First-principles data

crystal; symmetry; system; theory; remark; result
monoclinic HfO2(-111) fluorinated to 18.3 F atoms/nm²; -; "O atom (bonded to C and Si, and to Hf of the surface; one of 2 alike) of intact adsorbed Si(OEt)4, at a coverage of 0.76/nm²"; r²SCAN ΔSCF on r²SCAN+rVV10 geometries; "not checked against measurements; the surface is metastable, as it has a lower form; a bond of the surface opens"; "core-level O 1s binding-energy shift (relative to O bonded to C and Si in gaseous Si(OEt)4) 2.42 eV; initial-state part of the O 1s shift (relative to O bonded to C and Si in gaseous Si(OEt)4) 3.55 eV; final-state (screening) part of the O 1s shift (relative to O bonded to C and Si in gaseous Si(OEt)4) -1.13 eV"
a-HfO2 on a-In3GaZn2O8; -; "added O atom (bonded to 3 Hf at 2.08 to 2.27 Å; 2.7 Å into the amorphous HfO2 from the interface) at interstitial O (charge -2; 2.7 Å into the amorphous HfO2 from the interface) in a stack"; r²SCAN ΔSCF on HSE06 geometries; "atoms' shifts narrowly missed their lab check; one small model of the interface; includes a wider rearrangement of the stack; atoms move off their sites"; core-level O 1s binding-energy shift (relative to the mean line inside the amorphous HfO2 without the defect) -0.50 eV
rhombohedral AlLaO3; R-3c, no. 167; vacancy-hafnium pair (VLa–HfAl), charge -2, atom: O with 2 Al at 1.87 to 1.88 Å and 3 La at 2.59 to 2.66 Å, 2.7 Å from the defect; HSE06 ΔSCF on r²SCAN geometries; such values missed their lab check; core-level O 1s binding-energy shift (relative to the perfect crystal) -0.53 eV
pristine Al(111); -; O atom (bonded to H and C, and to Al of the surface) of intact adsorbed hexafluoroacetylacetone (enol), at a coverage of 0.91/nm²; r²SCAN ΔSCF on r²SCAN+rVV10 geometries; not checked against measurements; "core-level O 1s binding-energy shift (relative to O bonded to H and C in gaseous Hhfac, after adding the adsorbate-free surface's work function) -2.51 eV; initial-state part of the O 1s shift (relative to O bonded to H and C in gaseous Hhfac, after adding the adsorbate-free surface's work function) 0.00 eV; final-state (screening) part of the O 1s shift (relative to O bonded to H and C in gaseous Hhfac, after adding the adsorbate-free surface's work function) -2.51 eV"
HfO2/SiO2 on (001) Si0.5Ge0.5 coherently strained to silicon; -; "O atom (bonded to 2 Si at 1.62 to 1.69 Å with an angle of 141°; 3.4 Å from the defect's centre; 1.0 Å into the amorphous SiO2 from the Si0.5Ge0.5/SiO2 interface at the channel's upper face) at a Si dangling bond (backed by two Si and one Ge) (charge -1; 0.2 Å into the Si0.5Ge0.5 from the Si0.5Ge0.5/SiO2 interface at the channel's upper face) in a stack"; r²SCAN ΔSCF on HSE06 geometries; "atoms' shifts narrowly missed their lab check; one small model of the interface; the alloy is an ordered stand-in"; core-level O 1s binding-energy shift (relative to the same atom without the defect) -0.49 eV
pristine Ir(111); -; "O atom (in C5H7CuO2; bonded to C and Cu; one of 2 alike) of the adsorbed product of the step Cu(acac)2 → Cu(acac)* + acac*, at a coverage of 0.98/nm²"; r²SCAN ΔSCF on r²SCAN+rVV10 geometries; "not checked against measurements; the product may have lower forms"; "core-level O 1s binding-energy shift (relative to O bonded to 2 H in gaseous H2O, after adding the adsorbate-free surface's work function) -3.35 eV; initial-state part of the O 1s shift (relative to O bonded to 2 H in gaseous H2O, after adding the adsorbate-free surface's work function) 1.15 eV; final-state (screening) part of the O 1s shift (relative to O bonded to 2 H in gaseous H2O, after adding the adsorbate-free surface's work function) -4.50 eV"
bare Cu2O(111); -; "O atom (in CH3O3S; bonded to S, and to Cu of the surface) of reacted MeSO3H (split into CH3O3S (on Cu) and H (on O)), coverage 0.81 per nm²"; PBEsol ΔSCF on r²SCAN+rVV10 geometries; "not checked against measurements; another termination may be more stable; the surface is metastable, as it has a lower form; includes a rearrangement of the slab; other products may be lower"; core-level O 1s binding-energy shift (relative to O bonded to S in gaseous MeSO3H) -1.37 eV
amorphous gallium-zinc oxide (1:5 Ga:Zn); -; "O atom (neighbours Zn at 1.87 Å (which has 3 O), Zn at 1.93 Å (4 O), Zn at 1.98 Å (4 O), Zn at 2.29 Å (4 O); 2.61 Å from the defect) at interstitial H (charge -1; as H on metal; nearest metals Zn at 1.7 Å, Zn at 1.7 Å, Ga at 2.9 Å, Zn at 3.2 Å and Zn at 3.2 Å)"; HSE06 ΔSCF on r²SCAN geometries; "not checked against measurements; a learned potential made the glass; usually not the lowest form at this charge; without the cell's charged background, about 0.2 eV higher per unit of positive charge"; core-level O 1s binding-energy shift (relative to its element's mean in the defect-free film) -0.35 eV
wurtzite BeO; P63mc; F on O's site next to a vacancy of Be, charge -1, atom: O with 3 Be at 1.54 to 1.55 Å, 1.8 Å from the defect; PBEsol ΔSCF on r²SCAN geometries; such values missed their lab check; core-level O 1s binding-energy shift (relative to the perfect crystal) -2.16 eV
pristine InP (110) facet; -; O atom (bonded to P of the surface) of adsorbed atomic O, at a coverage of 0.68/nm²; HSE06 ΔSCF on r²SCAN+rVV10 geometries; not checked against measurements; core-level O 1s binding-energy shift (relative to O bonded to 2 H in gaseous H2O) -6.09 eV
monoclinic-phase (001) HfO2 on top of a-SiO2; -; "O atom (bonded to 2 Si at 1.63 to 1.66 Å with an angle of 118°; 5.2 Å from the defect's centre; 1.2 Å into the amorphous SiO2 from the interface) at an O vacancy (charge 0; 2.5 Å into the monoclinic HfO2 from the interface) in a stack"; HSE06 ΔSCF; "atoms' shifts narrowly missed their lab check; one small model of the interface; includes this model's interface dipole"; core-level O 1s binding-energy shift (relative to the mean line inside the monoclinic HfO2 without the defect) 1.25 eV
bare Cu(111); -; "O atom (bonded to C and Al, and to Cu of the surface; one of 2 alike) of intact adsorbed Al(OMe)3, coverage 1.14 per nm²"; RPBE ΔSCF on r²SCAN+rVV10 geometries; not checked against measurements; core-level O 1s binding-energy shift (relative to O bonded to C and Al in gaseous Al(OMe)3, after adding the adsorbate-free surface's work function) -1.75 eV
amorphous indium-gallium oxide (3:1 In:Ga); -; "O atom (of a hydroxyl; neighbours In at 2.18 Å (which has 6 O), In at 2.20 Å (5 O), In at 2.33 Å (6 O); H at 0.971 Å; 0.97 Å from the defect) at interstitial H (charge +1; as a hydroxyl; nearest metals In at 2.7 Å, In at 2.7 Å, In at 2.8 Å, Ga at 3.1 Å and In at 3.5 Å)"; LAK ΔSCF on r²SCAN geometries; "a learned potential made the glass; without the cell's charged background, about 0.2 eV higher per unit of positive charge"; core-level O 1s binding-energy shift (relative to its element's mean in the defect-free film) 2.18 eV
amorphous indium-zinc oxide (1:2 In:Zn); -; "O atom (of a hydroxyl; neighbours Zn at 1.99 Å (which has 3 O), In at 2.17 Å (6 O), In at 2.30 Å (6 O); H at 1.025 Å; 1.03 Å from the defect) at interstitial H (charge -1; as a hydroxyl; nearest metals Zn at 2.3 Å, Zn at 2.5 Å, In at 2.6 Å, In at 2.6 Å and In at 2.8 Å)"; LAK ΔSCF on r²SCAN geometries; "a learned potential made the glass; it may ionize in a larger cell; metals trap two of the electrons, and in HSE06 such forms are almost never as stable as charge +1; includes a lasting rearrangement of the glass; without the cell's charged background, about 0.2 eV higher per unit of positive charge"; core-level O 1s binding-energy shift (relative to its element's mean in the defect-free film) 1.28 eV
β-Ga2O3; C2/m, no. 12; carbon-beryllium pair (CO–BeGa), charge +3, on the Ga site with 6 O at 1.94 to 2.07 Å and the O site with 4 Ga at 1.87 to 2.07 Å, atom: O with 1 C at 1.30 Å and 1 Ga at 1.95 Å, 1.3 Å from the defect; r²SCAN ΔSCF; such values missed their lab check; "core-level O 1s binding-energy shift (relative to the same site in the perfect crystal) 2.93 eV; core-level O 1s binding-energy shift (relative to the mean over O's sites in the perfect crystal) 2.70 eV; initial-state part of the O 1s shift (relative to the same site in the perfect crystal) 2.71 eV; final-state (screening) part of the O 1s shift (relative to the same site in the perfect crystal) 0.22 eV"
amorphous oxide with a metal composition of In:Ga:Zn = 3:1:2; -; "O atom (of a hydroxyl; neighbours Ga at 1.83 Å (which has 4 O), In at 2.19 Å (6 O); H at 0.973 Å; 0.97 Å from the defect) at interstitial H (charge -1; as a hydroxyl; nearest metals Ga at 2.3 Å, In at 2.6 Å, In at 2.8 Å, In at 2.8 Å and Ga at 3.0 Å)"; r²SCAN ΔSCF; "a learned potential made the glass; it may ionize in a larger cell; metals trap two of the electrons, and in HSE06 such forms are almost never as stable as charge +1; without the cell's charged background, about 0.2 eV higher per unit of positive charge"; core-level O 1s binding-energy shift (relative to its element's mean in the defect-free film) 1.52 eV
a-ZrO2 on a-Al2O3; -; "O atom (bonded to 3 Zr at 2.04 to 2.21 Å; 2.0 Å from the defect's centre; 1.0 Å into the amorphous ZrO2 from the interface) at an O vacancy (charge +1; spin moment 1 μB; 1.8 Å into the amorphous ZrO2 from the interface) in a stack"; PBEsol ΔSCF on HSE06 geometries; "atoms' shifts narrowly missed their lab check; one small model of the interface; the mean of any spin-split line"; core-level O 1s binding-energy shift (relative to the mean line inside the amorphous ZrO2 without the defect) 0.41 eV
amorphous oxide with a metal composition of In:Ga:Zn = 1:1:2; -; "O atom (neighbours Zn at 1.87 Å (which has 3 O), Zn at 2.06 Å (4 O), In at 2.23 Å (5 O), In at 2.30 Å (5 O); 3.11 Å from the defect) at an O vacancy (charge +2; the missing O was bonded to 2 In and 2 Zn; nearest metals Zn at 2.3 Å, In at 2.3 Å, In at 2.4 Å, Zn at 2.9 Å and Zn at 3.2 Å)"; HSE06 ΔSCF on r²SCAN geometries; "not checked against measurements; a learned potential made the glass; includes a lasting rearrangement of the glass; without the cell's charged background, about 0.2 eV higher per unit of positive charge"; core-level O 1s binding-energy shift (relative to its element's mean in the defect-free film) 0.42 eV
W(001)/orthorhombic Hf0.5Zr0.5O2/W(001) stack with 6.0 extra O atoms per nm²; -; "O atom (bonded to 2 Zr at 2.13 to 2.23 Å and 2 Hf at 2.16 to 2.23 Å; 2.8 Å from the defect's centre; 4.1 Å into the orthorhombic Hf0.5Zr0.5O2 from the electrode's outer plane that the polarization points towards) at interstitial F (2.5 Å into the orthorhombic Hf0.5Zr0.5O2 from the electrode's outer plane that the polarization points towards) in a stack"; LAK ΔSCF on r²SCAN geometries; "atoms' shifts narrowly missed their lab check; one small model of the interface; the stack has a lower, rebuilt form; includes a wider rearrangement of the stack; the shift's zero is unsure by a few tenths of an eV"; core-level O 1s binding-energy shift (relative to the mean line 3 to 5.5 Å from the metal in the orthorhombic Hf0.5Zr0.5O2 without the defect) 0.22 eV
amorphous In-Ga-Zn oxide (In:Ga:Zn = 1:3:2); -; "O atom (neighbours Ga at 1.85 Å (which has 4 O), Ga at 1.90 Å (4 O), Zn at 1.92 Å (4 O); 2.28 Å from the defect) at an O vacancy (charge 0; the missing O was bonded to 1 In, 1 Ga and 2 Zn; nearest metals In at 1.5 Å, Zn at 1.8 Å, Ga at 2.0 Å, Zn at 2.5 Å and Ga at 3.6 Å)"; r²SCAN ΔSCF; "not checked against measurements; a learned potential made the glass"; core-level O 1s binding-energy shift (relative to its element's mean in the defect-free film) 0.12 eV
a-HfO2 on a-In2O3; -; "O atom (bonded to 1 Al at 1.84 Å, 1 In at 2.11 Å and 1 Hf at 2.14 Å; bonded to the added Al; 1.4 Å into the amorphous In2O3 from the interface) at Al on In's site with added H (charge +1; 3.5 Å into the amorphous In2O3 from the interface) in a stack"; PBEsol ΔSCF on HSE06 geometries; "atoms' shifts narrowly missed their lab check; one small model of the interface; includes a wider rearrangement of the stack"; "core-level O 1s binding-energy shift (relative to the mean line inside the amorphous In2O3 without the defect) 0.44 eV; initial-state part of the O 1s shift (relative to the mean line inside the amorphous In2O3 without the defect) 0.02 eV; final-state (screening) part of the O 1s shift (relative to the mean line inside the amorphous In2O3 without the defect) 0.42 eV"
Al2O3 on 4H-SiC(0001); -; "O atom (bonded to 4 Al at 1.84 to 2.20 Å; 4.3 Å from the defect's centre; 3.1 Å into the amorphous Al2O3 from the interface at the Si face (0001) of 4H-SiC) at an O vacancy (charge +2; 5.3 Å into the amorphous Al2O3 from the interface at the C face (000-1) of 4H-SiC) in a stack"; r²SCAN ΔSCF on HSE06 geometries; "atoms' shifts narrowly missed their lab check; one small model of the interface; includes a wider rearrangement of the stack; not converged with the cell's size"; core-level O 1s binding-energy shift (relative to the mean line inside the amorphous Al2O3 without the defect) 0.28 eV
amorphous oxide with a metal composition of In:Ga:Zn = 4:1:1; -; "O atom (neighbours Zn at 2.05 Å (which has 4 O), In at 2.15 Å (5 O), In at 2.16 Å (6 O), In at 2.41 Å (6 O); 2.56 Å from the defect) at an O vacancy (charge +2; the missing O was bonded to 3 In and 2 Zn; nearest metals In at 2.3 Å, Zn at 2.5 Å, In at 2.5 Å, Zn at 2.5 Å and In at 2.6 Å)"; LAK ΔSCF on r²SCAN geometries; "not checked against measurements; a learned potential made the glass; includes a lasting rearrangement of the glass; without the cell's charged background, about 0.2 eV higher per unit of positive charge"; core-level O 1s binding-energy shift (relative to its element's mean in the defect-free film) 0.10 eV
α-cristobalite SiO2(101) slab with single (Q3) silanols at a coverage of 4.9 nm⁻²; -; "O atom (bonded to C and Hf; one of 4 alike) of intact adsorbed Hf(OEt)4, at a coverage of 0.61/nm²"; HSE06 ΔSCF on r²SCAN+rVV10 geometries; "not checked against measurements; at best metastable, as a reacted form is lower"; core-level O 1s binding-energy shift (relative to O bonded to C and Hf in gaseous Hf(OEt)4, a mean over 4 such atoms) -0.07 eV